{"formula": "tetragonal Cd3BeSe4", "sg": "I-42m, #121", "xc": "HSE06", "theoretical least direct gap [eV]": 2.03}